Crystal & System & Theory & Remark & Result \\
\hline
Co_6 cluster on a 1T-HfS$_2$ monolayer & lowest-energy isomer identified, without surface reaction & rev-vdW-DF2 & the same calculation in r2SCAN+rVV10 missed its lab check; a larger cell may hold a lower, longer shape; rests on an intact structure that is metastable against reacting with the surface; the program warned about an electronic state; the flat form isn't level & detachment energy of one atom to an isolated adatom -0.65 eV \\
a 6-atom Cu cluster on Si(100)-(2×1), with one NH2 and one H on each dimer, and every NH2 on the same side of the row & lowest form found, unreacted with the surface & rev-vdW-DF2 & the same calculation in r2SCAN+rVV10 missed its lab check; an atom lies within the surface; may include a change of the surface itself; includes the cost of raising sunken adatoms to the surface; a larger cell may hold a lower, longer shape; rests on an intact structure that is metastable against reacting with the surface & detachment energy of one atom to an isolated adatom 0.89 eV \\
a 4-atom Ru cluster on bare TiC(100) & lowest form found, unreacted with the surface & DFT (PBEsol) & the same calculation in r2SCAN+rVV10 missed its lab check; a much lower form may have been missed; rests on an intact structure that is metastable against reacting with the surface & detachment energy of one atom to an isolated adatom 2.61 eV \\
a 5-atom Rh cluster on bare NiAl(110) & lowest form found, unreacted with the surface & RPBE & the same calculation in r2SCAN+rVV10 missed its lab check; a larger cell may hold a lower, longer shape & detachment energy of one atom to an isolated adatom 0.48 eV \\
supported Nb_6 cluster on a single layer of MoS$_2$ & lowest-energy isomer identified, without surface reaction & r²SCAN+rVV10 & this method missed its lab check; rests on an intact structure that is metastable against reacting with the surface & detachment energy of one atom to an isolated adatom 3.06 eV; energy cost of dividing into two surface-bound clusters with 4 and 2 atoms 3.59 eV; energy cost of dividing into two surface-bound clusters with 3 and 3 atoms 3.12 eV \\
5-atom molybdenum cluster on the (0001) surface of titanium & lowest-energy isomer identified, without surface reaction & RPBE & the same calculation in r2SCAN+rVV10 missed its lab check; rests on an intact structure that is metastable against reacting with the surface; the slab's magnetism may be an artefact & detachment energy of one atom to an isolated adatom 0.75 eV; energy cost of dividing into two surface-bound clusters with 3 and 2 atoms 0.98 eV \\
4-atom rhodium cluster supported on bare β-Si$_3$N$_4$(0001) & lowest-energy isomer identified, without surface reaction & DFT (PBEsol) & the same calculation in r2SCAN+rVV10 missed its lab check; an atom lies within the surface; the surface is metastable, as it has a lower form & detachment energy of one atom to an isolated adatom -0.31 eV \\
a 4-atom Mo cluster on hydroxylated monoclinic HfO2(-111), with 2.3 terminal OH and 2.3 bridging OH per nm² & lowest form found, unreacted with the surface & DFT (PBEsol) & the same calculation in r2SCAN+rVV10 missed its lab check; may include a change of the surface itself; rests on an intact structure that is metastable against reacting with the surface; a cluster reacted with the surface in this method & detachment energy of one atom to an isolated adatom 3.58 eV \\
6-atom ruthenium cluster on the (111) surface of silver & lowest-energy isomer identified, without surface reaction & RPBE & the same calculation in r2SCAN+rVV10 missed its lab check; the program warned about an electronic state & detachment energy of one atom to an isolated adatom 3.16 eV \\
6-atom ruthenium cluster on the (100) surface of copper & lowest-energy isomer identified, without surface reaction & DFT (PBEsol) & the same calculation in r2SCAN+rVV10 missed its lab check; the program warned about an electronic state & detachment energy of one atom to an isolated adatom 2.62 eV \\
Mo_4 on the (101) surface of α-cristobalite SiO$_2$ bearing 4.9 F atoms per nm² & lowest-energy isomer identified, without surface reaction & rev-vdW-DF2 & the same calculation in r2SCAN+rVV10 missed its lab check; rests on an intact structure that is metastable against reacting with the surface; the program warned about an electronic state; a cluster reacted with the surface in this method; the flat form isn't level & detachment energy of one atom to an isolated adatom 4.94 eV \\
a 3-atom Rh cluster on monolayer MoTe2 & lowest form found, unreacted with the surface & DFT (PBEsol) & the same calculation in r2SCAN+rVV10 missed its lab check; an atom lies within the surface; rests on an intact structure that is metastable against reacting with the surface & detachment energy of one atom to an isolated adatom -0.30 eV \\